DFT results

r²SCAN+rVV10 run on bare (111)-oriented iridium surface, surface Ir atom (bonded to 9 Ir, and to Cl of the adsorbate; level with the adsorbate-free surface's top heavy atom; one of 3 alike) beside adsorbed atomic Cl, coverage 0.98 × 10¹⁴ cm⁻² finished: Ir-Ir bond length (min) = 2.63 Å, largest bond length d(Ir–Ir) = 2.80 Å, r(Ir_surf–Cl_ads) = 2.48 Å